DFT results

r²SCAN run on Ga4Rh4La3 (C2/m, monoclinic) finished: interband ε2 (0.5 eV) = 71, interband ε2 (0.75 eV) = 51, interband ε2 (1 eV) = 42, interband ε2 (1.25 eV) = 31, interband ε2 (1.5 eV) = 23, interband ε2 (2 eV) = 19
r²SCAN run on Bi3Ir2Mg8 (Cmmm, orthorhombic) finished: interband ε2 (3 eV) = 11, interband ε2 (5 eV) = 7.5
r²SCAN run on PtLa2CaBa (P4/mmm, tetragonal) finished: interband ε2 (3 eV) = 6.1, interband ε2 (5 eV) = 4.0
r²SCAN run on La2PdCuGe2 (P-6m2) finished: interband ε2 (0.5 eV) = 24, interband ε2 (0.75 eV) = 43, interband ε2 (1 eV) = 41, interband ε2 (1.25 eV) = 30, interband ε2 (1.5 eV) = 17, interband ε2 (2 eV) = 8.6
r²SCAN run on BiIn2Mg9 (P4/mmm, tetragonal) finished: interband ε2 (0.5 eV) = 65, interband ε2 (0.75 eV) = 32, interband ε2 (1 eV) = 37, interband ε2 (1.25 eV) = 39, interband ε2 (1.5 eV) = 40, interband ε2 (2 eV) = 24
r²SCAN run on PdCu4Ga4 (I4/mmm) finished: interband ε2 (0.5 eV) = 55, interband ε2 (0.75 eV) = 26, interband ε2 (1 eV) = 36, interband ε2 (1.25 eV) = 34, interband ε2 (1.5 eV) = 24, interband ε2 (2 eV) = 16
r²SCAN run on In5Mg2 (I4/mmm, tetragonal) finished: interband ε2 (0.5 eV) = 62, interband ε2 (0.75 eV) = 59, interband ε2 (1 eV) = 60, interband ε2 (1.25 eV) = 44, interband ε2 (1.5 eV) = 61, interband ε2 (2 eV) = 40
r²SCAN run on Sn3ZnNi4Y2 (P-4m2, tetragonal) finished: interband ε2 (3 eV) = 9.4, interband ε2 (5 eV) = 7.5
r2SCAN+rVV10 run on Sc2K2Sb2S (I4/mmm, tetragonal) finished: interband ε2 (0.5 eV) = 1.8, interband ε2 (0.75 eV) = 2.2, interband ε2 (1 eV) = 3.5, interband ε2 (1.25 eV) = 5.8, interband ε2 (1.5 eV) = 8.0, interband ε2 (2 eV) = 6.5
r²SCAN run on Ni21Ce2B6 (Fm-3m, cubic) finished: interband ε2 (3 eV) = 14, interband ε2 (5 eV) = 7.9
r²SCAN run on full-Heusler SnNi2Lu finished: interband ε2 (3 eV) = 8.9, interband ε2 (5 eV) = 11
r²SCAN run on ordered Mg7In0.5Al0.5 (P4/mmm, tetragonal) finished: interband ε2 (3 eV) = 3.2, interband ε2 (5 eV) = 0.64